DFT results

Tetrakis(dimethylamido)hafnium adsorbed on a full inhibitor layer of iodoethane (bound by EtI → C2H5* + I*; 2.7 per nm²), less one molecule per cell, on clean Cu(111) (1.48 nm² cell, gas at 10 Pa) was studied in transition-state theory on rev-vdW-DF2//r2SCAN+rVV10 (remark: not checked against measurements; with estimated vibrations), where its log10 of the equilibrium fractional coverage of the molecular (non-dissociated) precursor state at 250 °C, ignoring its reactions equals -7.3.
Within r²SCAN, an H atom (neighbours Zn at 1.70 Å (which has 3 O), Zn at 1.99 Å (3 O), In at 2.07 Å (5 O); nearest O at 2.62 and 2.73 Å) at an O vacancy holding one H (charge +1; as H on metal; the missing O was bonded to 1 In and 3 Zn; nearest metals Zn at 1.8 Å, Zn at 2.0 Å, In at 2.2 Å, Zn at 2.6 Å and Ga at 3.3 Å) in non-crystalline InGaZnO4 (remark: such values missed their lab check, which had only other elements; a learned potential made the glass) is found to have a nuclear quadrupole coupling constant C_Q of ²H of -0.036 MHz and a ηQ of 0.64.
The reaction Cl* + H* → HCl(g) (recombinative desorption) at two neighbouring top atoms (C-Cl and C-H) on otherwise H-covered 4H-SiC(000-1) (0.98 nm² cell) was studied in HSE06-D3(BJ)//r2SCAN+rVV10 (remark: not checked against measurements; its electronic state is in doubt), where its reaction energy to the adsorbed products, before desorption equals 3.48 eV and its energy of desorption of the gaseous product equals 0.21 eV.
A C atom (bonded to H and 2 C, and to 2 Mo of the surface; one of 2 alike) of intact adsorbed pyrrole on clean Mo(110) (coverage 0.89 per nm²) was studied in RPBE ΔSCF on r2SCAN+rVV10 geometries (remark: its lab check passed, but had no case like this), where its carbon 1s electron binding energy below the Fermi level after calibration against a single experimental peak equals 284.31 eV.